Within DFT-PBE, hexagonal Ge3W5 [P6_3/mcm, no. 193] (+0.5% biaxial strain in the (10-10) plane) is found to have a density of states within about 0.4 eV of the Fermi level of 0.686 states/eV per atom. Within r²SCAN+D3(BJ), trigonal ordered Bi2Se0.75S0.25 [P3m1, no. 156] is found to have a density of states within about 0.4 eV of the Fermi level of 0.429 states/eV per atom. Within DFT-PBE, cubic CsN6W2 [Fd-3m, no. 227] (at 10 GPa) is found to have a density of states within about 0.4 eV of the Fermi level of 0.925 states/eV per atom. rhombohedral ordered Ta0.25Nb0.75Co2 [R3m, no. 160] (+3% biaxial strain in the (0001) plane) was studied in DFT (LDA), where its density of states within about 0.4 eV of the Fermi level equals 1.585 states/eV per atom.